r²SCAN ΔSCF on r²SCAN+rVV10 geometries gives a Cl atom (bonded to W; one of 2 alike) of intact adsorbed WCl5 on Ru(0001), with a quarter layer of O in hcp hollows (2×2) (coverage 0.99 per nm²) (remark: its lab check passed, but had no case like this) a Cl 2p3/2 core-level binding energy (CLBE, Fermi-level reference, aligned to one measured peak) of 197.35 eV.
rev-vdW-DF2 gives the band of the Hf-Cl stretch of Cl bonded to two Hf (one mode per cell) at the reacting site after the step O-H* + HfCl4 → O-HfCl3* + HCl on hydroxylated monoclinic HfO2(001) slab carrying 7.6 bridging OH groups per square nanometer (cell area 1.1 nm²) (remark: such values missed their lab check in r2SCAN+rVV10; the product may have lower forms; less sure, as it couples to atoms that were held) a vibrational frequency in the harmonic approximation of 314 cm⁻¹.